WO3 [I23] by r2SCAN+rVV10 → magnetization M 0.00 μB per atom
WOs4 [Cmcm] by DFT (r2SCAN) → G 238 GPa, elastic modulus (E) 596 GPa
La3I5 [C2/m] by r2SCAN+rVV10 → ΔE_f -1.51 eV/atom
PuCm2O5 [R-3m] by PBEsol, from the elastic constants → longitudinal sound velocity v_l (polycrystalline average) 4.37 km s⁻¹, v_t (polycrystal) 2.20 km s⁻¹, elastic Debye temperature 302 K
K3Au3Bi2 [C2/m] by r2SCAN+rVV10 → ΔE_f -0.37 eV/atom
Ba2Sr2Ru2O9 [P321] by DFT (r2SCAN) → largest atom-resolved magnetic moment 1.43 Bohr magnetons, saturation magnetisation μ_0M_s 0.00 T, energy change from FM to the most stable non-FM ordering -97 meV per magnetic atom
YRh4Si2 [P42/mnm] by DFT (PBE) → magnetization M 0.00 μB per atom
PbSbO2Br [Cmcm] by r2SCANh → atomic volume 20.0 Å³/atom
Fe5CoGe6 [P2/m] by DFT (r2SCAN) → mass per unit volume 7.40 g/cc, energy above the convex hull of competing phases 77 meV atom⁻¹, cohesive energy E_c 4.27 eV/atom, Fermi-level density of states 0.46 per eV per atom
CsMnSb [P4/nmm] by DFT (PBE) → magnetization M 0.00 μB per atom
NiCuAl3 [P3m1] by DFT (PBEsol) → mass per unit volume 4.84 g/cc, Fermi-level density of states 0.20 per eV per atom
NaMn3O6H2 [C2/m] by DFT (r2SCAN) → largest atom-resolved magnetic moment 3.24 Bohr magnetons, saturation magnetisation μ_0M_s 0.00 T, energy change from FM to the most stable non-FM ordering -63 meV per magnetic atom
Na2(OH)I [P-1] by DFT (PBE) → mass per unit volume 2.35 g/cc, cohesive energy E_c 3.06 eV/atom
K2HgSnTe4 [I-42m] by DFT (r2SCAN) → atomic volume 35.1 Å³/atom
Na3La3SnGe2 [Pmc21] by DFT (r2SCAN) → magnetization M 0.00 μB per atom
CsNaAg4Te3 [P4/mmm] by r2SCAN+rVV10 → calculated energy band gap 0.83 eV
Mg2IrH5 [P4/nmm] by hybrid DFT (HSE06) → calculated energy band gap 1.34 eV
Pb5Mn3O12 [R3] by r2SCAN+U → mass per unit volume 8.61 g/cc, energy above the convex hull of competing phases 83 meV atom⁻¹
Hg2FeWO6 [C2/m] by r2SCAN+U → calculated energy band gap 1.96 eV
BaTiS3 [Pm-3m] by r2SCAN+rVV10 → magnetization M 0.00 μB per atom
MgThN2 [I41/amd], spin polarization neglected by DFT (r2SCAN) → atomic volume 15.6 Å³/atom
FeRuO4 [Cmmm] by r2SCAN+U → magnetization M 0.35 μB per atom
α-B [R-3m] by DFT (r2SCAN) → ΔE_f 0.00 eV/atom [experiment: B (amorphous): formation enthalpy = 0.9 kcal/mol (298 K, relative to crystalline beta boron)]
UOs3B2 [P6/mmm] by DFT (r2SCAN) → largest atom-resolved magnetic moment 1.49 Bohr magnetons, saturation magnetisation μ_0M_s 0.00 T, Fermi-level spin polarization magnitude 0.0 %, energy change from FM to the most stable non-FM ordering -16 meV per magnetic atom
Ba3Si4H2 [P42/mnm] by DFT (r2SCAN) → ΔE_f -0.45 eV/atom
Li2Mn2(SO4)3 [Fmm2], element: Li by PBEsol+U+V (each end's U and V by linear response) → PBEsol+U+V mean deinsertion voltage from the starting composition to the Li-free host 5.30 V
KNb(BO3)2 [R-3] by DFT (r2SCAN) → atomic volume 12.5 Å³/atom
CaNi(SeO3)2 [P-1] by r2SCAN+U → atomic volume 14.5 Å³/atom
RaHgPb [P63mc] by DFT (r2SCAN) → mass per unit volume 9.27 g/cc, energy above the convex hull of competing phases -10 meV atom⁻¹, cohesive energy E_c 2.15 eV/atom, Fermi-level density of states 0.07 per eV per atom
honeycomb-ordered Na3Ni2SbO6 by DFT (r2SCAN) → atomic volume 10.8 Å³/atom
SrCo2S2 [I4/mmm], spin polarization neglected by DFT (r2SCAN) → atomic volume 15.9 Å³/atom
Heusler Co2MnSi [Fm-3m] by DFT (r2SCAN) → mass per unit volume 7.66 g/cc, energy above the convex hull of competing phases -122 meV atom⁻¹, cohesive energy E_c 4.83 eV/atom, Fermi-level density of states 0.28 per eV per atom